[PBEsol] Nb2Ir3Zn (space group #123): computed band gap = 0.00 eV
[r2SCAN+D3(BJ)] Hf3TiSe8 (space group R-3m), on the lattice of Hf3TiS8: bulk modulus = 70 GPa
[r²SCAN] Pd3Te8 (space group R-3), at 4 GPa: change in volume = -5.129 %
[OFR2] Zr4Cr2IrRh (space group #123), on the lattice of Nb4Cr2IrRh: net magnetic moment = 0.17 μB/atom
[PBEsol] CaLaSeS (space group #99): elastic constant C33 = 167.6 GPa, elastic constant C44 = 25.23 GPa, Poisson's ratio (Hill average) = 0.265, longitudinal speed of sound in a polycrystal = 5.032 km/s, transverse speed of sound in a polycrystal = 2.847 km/s, elastic Debye temperature = 322.4 K
[HSE06] WAl8 (space group #139), +2% biaxial strain in the (001) plane: density of states within about 0.2 eV of the Fermi level = 0.406 states/eV per atom, energy relative to the unstrained cell = 6.152 meV/atom, mean in-plane stress, positive in tension = 2.744 GPa
[MACE-MPA-0 (machine-learned potential)] Co3Si (space group #194), +3% uniaxial strain along [1-100]: energy relative to the unstrained cell = 5.659 meV/atom, uniaxial stress, positive in tension = 5.699 GPa
[HSE06] CsB3S5 (space group P1): computed smallest direct gap = 3.576 eV